DFT results

When Mg on Al's site next to S on N's site in wurtzite AlN in P63mc (charge +1, spin 1/2, about Cs symmetry) is calculated with PBEsol on HSE06 geometries, the total spin population on the Al atoms is 0.02 electrons, the total spin population on the Mg atoms is 0.02 electrons, the total spin population on the N atoms is 0.90 electrons and the total spin population on the S atoms is 0.06 electrons.
We ran PBEsol on HSE06 geometries on the (Ca(Al)–F(O)) defect complex in α-Al₂O₃ in R3̄c, rhombohedral (defect charge -1, electron spin 1/2, point symmetry ~C1) (remark: this charge is never the stable one) and found that its total spin population on the Al atoms is 0.43 electrons, its total spin population on the Ca atoms is 0.11 electrons, its total spin population on the F atoms is 0.12 electrons and its total spin population on the O atoms is 0.33 electrons.